Simulation summary

Crystal	Space group	System	Theory	Remark	Result
β-Si3N4(0001) with 6.0 NH2 and 6.0 NH per nm²	-	reaction N-Ti(NMe2)3* + N2H4 → N-Ti(NMe2)2(NHNH2)* + HNMe2 (co-reactant's ligand exchange; following N-H* + Ti(NMe2)4 → N-Ti(NMe2)3* + HNMe2; the grafted Ti is bonded to one NH of the surface), 1.50 nm² cell	r2SCAN+rVV10	charges from the smooth valence density	Bader atomic charge on the reacting Ti centre at the saddle point 2.10 e; Bader atomic charge on the reacting H centre at the saddle point 0.49 e
Ge(100)-(2×1), with one OH and one H on each dimer, and every OH on the same side of the row	-	Zn atom (in C2H5Zn; bonded to C, and to 2 O of the surface) of the adsorbed product of the step O-H* + ZnEt2 → O-ZnEt* + C2H6, coverage 0.78 per nm²	r2SCAN ΔSCF on r2SCAN+rVV10 geometries	its lab check passed, but had no case like this; its calibration, in a metal, may not carry over; the product may have lower forms	EB(Zn 2p3/2) (adsorbate-free surface E_vac = 0, calibrated to one experimental line) 1026.63 eV
wurtzite ZnO with 8.33% Na on the cation sublattice compensated by V_O on 4.17% of O sites	-	zero stress, one Zn44Na4O46 special quasirandom structure (SQS), single-domain	HSE06	not checked against measurements	piezoelectric tensor component e33 1.03 C/m²; piezoelectric tensor component e31 -0.48 C/m²; piezoelectric tensor component e15 -0.39 C/m²; e31,eff of a substrate-clamped thin film -0.96 C/m²
SiCl4 adsorbed on Ru/Si-terminated CsCl-type RuSi(110) precovered with 14.4 Si per nm²	-	0.97 nm² cell	optB88-vdW//rev-vdW-DF2	the same calculation in rev-vdW-DF2 missed its lab check on clean surfaces	ΔE_ads (negative for stable adsorption) -0.54 eV; change in E_ads with respect to the pristine surface (positive = less strongly bound) -0.03 eV
SiBr2N(CH3)2(a) → SiBrN(CH3)2(a) + Br(a) step on the C49-TiSi2(021) slab terminated by Si (bulk cell with a < c < b)	-	-	RPBE//rev-vdW-DF2	not checked against measurements	energy of reaction with all species adsorbed separately -0.69 eV
monoclinic HfO2	P21/c	Hg on Hf's site, charge -1, spin 1/2, about C1 symmetry, nucleus: Hg with 6 O at 2.12 to 2.40 Å, part of the defect, 2.21 Å from the atom with the most spin	DD-PBE0 on HSE06 geometries	the isotropic part lacks core polarization	isotropic ¹⁹⁹Hg hyperfine coupling a -1645 MHz; anisotropic ¹⁹⁹Hg hyperfine constant b (A∥ = a + 2b) -118 MHz
fully strained Si0.5Ge0.5 epilayer on (001)-oriented silicon	-	Si atom (bonded to 4 Si at 2.34 to 2.35 Å; 2.6 Å from the defect's centre; 7.5 Å into the Si from the interface) at interstitial H (charge -1; 7.3 Å into the Si from the interface) in a stack	HSE06 ΔSCF	atoms' shifts narrowly missed their lab check; one small model of the interface; the frozen core made Si's shifts 12% too large in test molecules	Si 2p binding energy shift with respect to the same atom without the defect -0.51 eV
a-Al2O3 with W(110) top and bottom electrodes	-	W atom (bonded to 2 O at 2.18 to 2.45 Å and 8 W at 2.72 to 3.19 Å; in the electrode's outer plane) in a stack	LAK ΔSCF on r2SCAN geometries	atoms' shifts narrowly missed their lab check; one small model of the interface; the stack has a lower, rebuilt form	W 4f7/2 CEBE (zero at EF, scale calibrated to one measured line) 31.42 eV; W 4f chemical shift from the mean binding energy in the electrode interior 0.25 eV
amorphous oxide with a metal composition of In:Ga:Zn = 5:1:6	-	O atom (bonded to 1 In, 1 Ga and 2 Zn at 1.82 to 2.29 Å), defect-free quenched configuration #5	LAK on r2SCAN geometries	such values missed their lab check; a learned potential made the glass	¹⁷O NMR quadrupolar coupling parameter C_Q -2.76 MHz
amorphous oxide with a metal composition of In:Ga:Zn = 2:3:1	-	O atom (bonded to 1 In and 2 Ga; 2.71 Å from the defect) at interstitial H (charge +1; as a hydroxyl; nearest metals Ga at 2.4 Å, Ga at 2.5 Å, Ga at 2.9 Å, Ga at 2.9 Å and In at 3.4 Å)	LAK on r2SCAN geometries	such values missed their lab check; a learned potential made the glass	¹⁷O NMR quadrupolar coupling parameter C_Q 4.46 MHz
gaseous TiPh(OMe)3	-	name: trimethoxo(phenyl)titanium	binary-encounter-Bethe (BEB) theory on Hartree-Fock orbitals with an ωB97M-V threshold	not checked against measurements	total electron ionization cross section at 70 eV 28.3 Å²; total electron ionization cross section at 100 eV 28.0 Å²; total electron ionization cross section at 200 eV 22.8 Å²; total electron ionization cross section at 500 eV 13.7 Å²; total electron ionization cross section at 1000 eV 8.38 Å²
the reaction CCHCHCHCHC* → CCHCHCCHC* + H* on Al/Ru-terminated RuAl(110)	-	-	rev-vdW-DF2	not checked against measurements	energy of reaction with all species adsorbed separately 0.08 eV
product-side complex on the gas-phase ligand-exchange pathway from InHCl2 + SiH4 to InH2Cl + SiH3Cl	-	singlet spin state	ωB97X-D3(BJ)	-	scissile In–Cl bond distance 2.78 Å; In–Cl Mayer BO (bond cleaved in the reaction) 0.24; scissile Si–H bond distance 3.96 Å; Si–H Mayer BO (bond cleaved in the reaction) 0.00; In-H bond distance (bond that forms during the reaction) 1.71 Å; Mayer bond index of the In-H bond that the reaction creates 0.95
CH3 adsorbed on Ir(100)	-	-	rev-vdW-DF2	-	zero-point energy change on adsorption (ΔZPE) 0.11 eV; net Bader charge of the adsorbate -0.12 e; work function shift on adsorption at 1 adsorbate per 1.19 nm² -0.35 eV; highest-frequency harmonic mode of the adsorbate 3043 cm⁻¹
a-In-Zn-O (cation ratio In:Zn = 5:1)	-	O atom (bonded to 3 In and 1 Zn; 3.17 Å from the defect) at an O vacancy holding one H (charge -1; as H on metal; the missing O was bonded to 3 In; nearest metals In at 1.7 Å, In at 2.0 Å, In at 2.3 Å, In at 2.9 Å and Zn at 3.4 Å)	r2SCAN	such values missed their lab check; a learned potential made the glass; the structure isn't a minimum in HSE06; it may ionize in a larger cell; metals trap two of the electrons, and in HSE06 such forms are almost never as stable as charge +1	¹⁷O NMR quadrupolar coupling parameter C_Q 4.78 MHz; asymmetry ηQ of the quadrupole coupling tensor 0.19
orthorhombic nickel monosilicide (NiSi)	Pnma, no. 62	C-O pair (both atoms off-center substitutionals on Ni sites), MnP-type structure, 96-site supercell, pair separation 2.54 Å, ideal site separation 2.65 Å, 1 shared host neighbour(s), C coordinated by 4 Si, O coordinated by 3 Si	r2SCAN	not checked against measurements; may include binding to the vacancies beside the guests; the interaction reaches far, so further shells and periodic images may matter	binding energy (positive for attraction) 1.510 eV
wurtzite GaN	P63mc	Cd on Ga's site next to interstitial Be, charge +1, atom: N with 1 Be at 1.60 Å, 3 Ga at 1.98 Å and 1 Cd at 2.30 Å, 1.6 Å from the defect	r2SCAN ΔSCF	such values missed their lab check	change in nitrogen 1s binding energy from its perfect-crystal value 0.60 eV; initial-state contribution to the N 1s core-level shift relative to the perfect crystal 0.55 eV; core-hole screening component of the nitrogen 1s XPS chemical shift vs. the defect-free crystal 0.05 eV
S substituting for Cu at the Σ5 (210)[001] symmetric tilt grain boundary in fcc Cu	-	one S atom per 0.14 nm² of boundary, pulled along its normal at 0 K with the lateral lattice held, 30-site bicrystal 3.6 Å across at its narrowest with boundaries 12 Å apart, strain counted from the clean bicrystal's length, tension positive	r2SCAN	not fully relaxed	σn at ε = 14.25% 7.1 GPa; σn at ε = 15% 6.8 GPa; σn at ε = 23.25% 9.6 GPa; σn at ε = 24% 6.6 GPa
isolated Zr adatom at the A step of stepped Al(111) (square microfacet)	-	-	transition-state theory on r2SCAN+rVV10	this method missed its lab check on barriers; the adatom is metastable, as it's lower once it enters or rearranges the surface	Γ_hop per path for step descent at 25 °C 8.8e-11 s⁻¹; Γ_hop per path for step descent at 100 °C 2.7e-06 s⁻¹; Γ_hop per path for step descent at 250 °C 0.36 s⁻¹; Γ_hop per path for step descent at 400 °C 250 s⁻¹
α-Al2O3	R-3c	interstitial Rh, charge 0, spin 1/2, about C1 symmetry, nucleus: Al with 5 O at 1.80 to 1.98 Å, 2.42 Å from the atom with the most spin	HSE06	-	²⁷Al nuclear quadrupole coupling constant (NQCC) 5.29 MHz; asymmetry of the EFG tensor 0.49; net unpaired spin inside the atomic Voronoi polyhedron -0.010 electrons; s-orbital spin population in the atom's PAW sphere -0.002 electrons; integrated p spin density inside the atomic PAW sphere -0.003 electrons; atomic d spin population ρd (PAW sphere) -0.001 electrons
6-atom Cu cluster on CH3-terminated Si(111), with one CH3 per top-layer Si atom	-	-	r2SCAN+rVV10	this method missed its lab check; reactions weren't searched for, so a lower one may exist	energy difference E(surface bonds broken) − E(lowest intact form) -4.47 eV
1T-HfS2-monolayer-supported Nb6 cluster	-	most stable configuration found, no reaction with the surface	rev-vdW-DF2	the same calculation in r2SCAN+rVV10 missed its lab check; rests on an intact structure that is metastable against reacting with the surface; the program warned about an electronic state	Eb = (E_slab + n E_atom − E_cluster/slab)/n 5.65 eV
4H-silicon carbide	P6_3mc, no. 186	substitutional N impurity at the C site next to a substitutional Ti impurity at the Si site, 4H polytype, +1 charge state, C site with 4 Si neighbors at 1.88–1.90 Å and Si site with 4 C neighbors at 1.88–1.89 Å	r2SCAN	such values missed their lab check	initial-state Si 2p core-level shift (CLS) in binding energy vs. pristine bulk, mean over 2 atoms 3.3 Å from the defect centre 0.41 eV; initial-state C 1s core-level shift (CLS) in binding energy vs. pristine bulk, mean over 2 atoms 3.6 Å from the defect centre 0.46 eV; initial-state C 1s core-level shift (CLS) in binding energy vs. pristine bulk, mean over 2 atoms 3.8 Å from the defect centre 0.41 eV
dissociation of adsorbed SiH3CH3 into adsorbed SiH2CH3 and H on F-covered, Si-terminated tetragonal MoSi2(112) (16.9 F nm⁻²)	-	surface cell area 1.24 nm²	rev-vdW-DF2	this method missed its lab check on clean surfaces' barriers; the layer has a lower arrangement that the search missed; the surface itself rearranges; the layer rearranges into a higher form than its reference, and a lower one may exist; may include a further rebuilding of the surface; only an estimate, as no saddle converged; it binds differently on the clean surface	TS energy shift, covered minus clean surface, gas-referenced 1.22 eV
F⁻-induced Si–H bond scission in the SiGe model cluster SiH(GeH3)(OH)–H in water	-	3 additional explicit water molecules, 1 M etchant, associative mechanism	ωB97M-V/SMD//B3LYP-D4	this method missed its lab check; the change with temperature is unreliable; rough, as its top isn't a saddle	maximum Gibbs energy rise from the reactants or any minimum to a later transition state at 80 °C 93.5 kJ mol⁻¹; log10(k_Eyring/s⁻¹) per bond at 80 °C with 1 mol/L etchant -1.0
NbAl3	I4/mmm	D022 structure, under a constant hydrostatic pressure of 8 GPa, in tension along [100], other stresses relaxed, stress and strain counted from the hydrostatic state	r2SCAN	-	length of the most stretched Nb–Al bond at 12.5% tensile strain 2.992 Å
melt-quenched amorphous InGaZnO4 (quench rate 270 K/ps)	-	O atom (bonded to 1 In, 2 Ga and 1 Zn; 3.60 Å from the defect) at interstitial H (charge +1; as a hydroxyl; nearest metals Ga at 2.4 Å, Zn at 2.5 Å, Ga at 3.2 Å, Ga at 3.3 Å and In at 3.4 Å)	LAK on r2SCAN geometries	such values missed their lab check; a learned potential made the glass	¹⁷O NMR quadrupolar coupling parameter C_Q 4.26 MHz
an adlayer of NH on Al/Cu-terminated η2-CuAl(001) (axes b < c < a)	-	1.23 nm² cell	RPBE//rev-vdW-DF2	not checked against measurements; the surface itself rearranges	adsorbate formation energy averaged over the layer, 8.1 nm⁻², with chemical potentials set by NH3(g) and H2(g) -0.25 eV; adsorbate formation energy averaged over the layer, 9.7 nm⁻², with chemical potentials set by NH3(g) and H2(g) -0.21 eV
hexagonal zinc oxide (ZnO)	P6_3mc, no. 186	Zn-site Sn at a c-type TSD, screw dislocation, b = [0001], line parallel to b, lowest-energy core configuration found, 1 defect per 10.4 Å of dislocation length	HSE06 on r2SCAN geometries	not checked against measurements	most stable charge state at the dislocation core with the Fermi level at mid-gap 2 e; most stable charge state in the bulk with the Fermi level at mid-gap 2 e; core-site defect level (+2/0) above bulk Ev 2.04 eV; ε(+2/+1) − E_VBM in the bulk 2.29 eV
SiO2 on 4H-SiC(1-100)	-	O vacancy (charge 0; 0.3 Å into the amorphous SiO2 from the interface; nearest its centre are Si at 1.4 Å, Si at 1.5 Å and O at 2.5 Å) in a stack	PBEsol on HSE06 geometries	atoms' shifts narrowly missed their lab check; one small model of the interface	defect-induced initial-state C 1s binding-energy shift for one atom 2.9 Å from the defect center (2nd highest value among 3 site types at that distance) 0.04 eV; defect-induced C 1s core-level binding energy shift (initial-state approximation, single atom at 2.9 Å from the defect centre, highest-valued of 3 groups there) 0.19 eV; initial-state O 1s core-electron binding energy shift (ΔCEBE) induced by the defect on one atom lying 3.1 Å from its centre, the lower in value of 2 classes at that radius -0.01 eV; defect-induced chemical shift of the oxygen 1s binding energy (initial state, one atom, higher-valued of 2 environments at 3.1 Å from the defect centre) 0.08 eV; initial-state O 1s BE with the defect minus that without it, for one atom 3.2 Å from the defect center 0.04 eV; initial-state Si 2p BE with the defect minus that without it, for one atom 3.3 Å from the defect center -0.08 eV
gaseous Ta(CH3)Cl2I2	-	-	ωB97X-D3(BJ)	-	total dipole moment 1.06 D
zinc–oxygen bond breaking in Zn(OH)(H2O)2–OIn(OH)2(H2O) on reaction with H3PO4 in water (cluster model of an oxide of indium, gallium, zinc or tin, for example IGZO or ITO)	-	with 3 extra explicit water molecules and 1 M etchant, route where the new group first attaches to the metal	LC-ωPBE-D3(BJ)/SMD//B3LYP-D4	this method missed its lab check; includes the metal's uptake of water; the metal may hold too few waters; forms with a further bridge, which can be much lower, were left out	relative Gibbs energy of the pre-reactive complex (25 °C, separated reactants as zero) -67.0 kJ mol⁻¹; ΔG‡(TS1) vs. separated reactants (Zn–O formation, 25 °C) -57.1 kJ mol⁻¹; ΔG(separated reactants → TS2) for Zn–O bond cleavage with transfer of hydrogen at 25 °C -44.0 kJ mol⁻¹